Calculated properties

Calculations on Mg_Al-Ge_Al in alpha-alumina (space group R-3c) (charge +1, spin 1/2, about C1 symmetry, nucleus: O with 3 Al at 1.85 to 2.22 Å and 1 Mg at 2.01 Å, with the most spin) with HSE06 (remark: HSE06, which gave the structure, may spread the hole too far) yield a principal component of A(¹⁷O) with the smallest absolute value of 66.6 MHz, an intermediate-magnitude principal value of the ¹⁷O hyperfine tensor of 67.0 MHz, a largest-magnitude principal value of the ¹⁷O hyperfine tensor of -254 MHz and a core contribution to the ¹⁷O Fermi contact term of 89.5 MHz.

Calculations on Ge_Zr-Cl_O in monoclinic zirconia (space group P21/c) (charge 0, spin 1/2, on the O site with 3 Zr at a mean 2.09 Å, about C1 symmetry, nucleus: O with 1 Ge at 1.86 Å and 3 Zr at 2.15 to 2.29 Å, 1.86 Å from the atom with the most spin) with HSE06 (remark: this charge is never the stable one) yield a principal component of A(¹⁷O) with the smallest absolute value of -39.2 MHz, an intermediate-magnitude principal value of the ¹⁷O hyperfine tensor of -39.2 MHz, a largest-magnitude principal value of the ¹⁷O hyperfine tensor of -66.3 MHz and a core contribution to the ¹⁷O Fermi contact term of 6.53 MHz.

Calculations on H_i-Al_Hf in ordered Hf0.5Zr0.5O2 (space group Pc) (polar orthorhombic phase, Hf and Zr in alternate (001) planes, charge +1, spin 1/2, about C1 symmetry, nucleus: O with 1 H at 0.98 Å, 1 Al at 1.94 Å, 1 Zr at 2.43 Å and 1 Hf at 2.59 Å, 2.48 Å from the atom with the most spin) with HSE06 (remark: a lower, rearranged state exists) yield a principal component of A(¹⁷O) with the smallest absolute value of -11.5 MHz, an intermediate-magnitude principal value of the ¹⁷O hyperfine tensor of -11.8 MHz, a largest-magnitude principal value of the ¹⁷O hyperfine tensor of -46.0 MHz and a core contribution to the ¹⁷O Fermi contact term of 9.13 MHz.

With HSE06, we obtain for Mg_Si-Mg_Si in alpha-quartz silica (space group P3221) (charge -1, spin 1/2, about C1 symmetry, nucleus: O with 1 O at 1.32 Å and 1 Mg at 2.25 Å, part of the defect and with the most spin) a principal component of A(¹⁷O) with the smallest absolute value of 67.0 MHz, an intermediate-magnitude principal value of the ¹⁷O hyperfine tensor of 68.3 MHz, a largest-magnitude principal value of the ¹⁷O hyperfine tensor of -290 MHz and a core contribution to the ¹⁷O Fermi contact term of 99.4 MHz.

With HSE06, we obtain for Cu_i-Y_Hf in m-hafnium oxide (charge -1, spin 1/2, about C1 symmetry, nucleus: O with 4 Hf at 2.10 to 2.32 Å and 1 Cu at 2.19 Å, 2.19 Å from the atom with the most spin) (remark: this charge is never the stable one) a principal component of A(¹⁷O) with the smallest absolute value of -42.2 MHz, an intermediate-magnitude principal value of the ¹⁷O hyperfine tensor of -42.3 MHz, a largest-magnitude principal value of the ¹⁷O hyperfine tensor of -73.7 MHz and a core contribution to the ¹⁷O Fermi contact term of 7.85 MHz.

Calculations on Y_Zr-P_Si in zircon-type ZrSiO4 (charge +1, spin 1/2, about Cs symmetry, nucleus: O with 1 Si at 1.63 Å and 2 Zr at 2.15 to 2.27 Å, 2.72 Å from the atom with the most spin, mean of 2 alike) with HSE06 yield a principal component of A(¹⁷O) with the smallest absolute value of 1.90 MHz, an intermediate-magnitude principal value of the ¹⁷O hyperfine tensor of 2.13 MHz, a largest-magnitude principal value of the ¹⁷O hyperfine tensor of -17.7 MHz and a core contribution to the ¹⁷O Fermi contact term of 5.33 MHz.

With HSE06, we obtain for N_O-Al_Y in cubic yttrium oxide (charge 0, spin 1/2, on the Y site with 6 O at a mean 2.28 Å, about C1 symmetry, nucleus: O with 4 Y at 2.23 to 2.34 Å, 3.14 Å from the atom with the most spin) a principal component of A(¹⁷O) with the smallest absolute value of -3.05 MHz, an intermediate-magnitude principal value of the ¹⁷O hyperfine tensor of -3.09 MHz, a largest-magnitude principal value of the ¹⁷O hyperfine tensor of -12.5 MHz and a core contribution to the ¹⁷O Fermi contact term of 2.47 MHz.